Computed values

crystal, theory, reactant Ge-C distance to the leaving group [Å], total Wiberg-Mayer bond order to the leaving ligand, relaxed force constant of the bond that breaks [N/m], q_Bader(leaving ligand) in the reactant [e], "vertical bond dissociation energy, electronic energy only [kJ mol⁻¹]"
gas-phase reaction GeH3Et → GeH3 + Et, PBE0-D3(BJ), 1.953, 0.94, 254, -0.33, 351